surface step NH3* + Cl* → NH2* + HCl* on an Mo(110) slab carrying 5.3 preadsorbed Cl atoms per nm², A = 1.12 nm² by RPBE//rev-vdW-DF2 (remark: the layer rearranges into a higher form than its reference, and a lower one may exist; a lower minimum lies just before the saddle) -> activation barrier from the separately adsorbed reactants 1.47 eV
surface reaction CH2C(ads) + O(ads) → CHC(ads) + OH(ads) on Ru(10-15) by r²SCAN+rVV10//rev-vdW-DF2 (remark: the same calculation in rev-vdW-DF2 missed its lab check) -> activation barrier from the separately adsorbed reactants 1.56 eV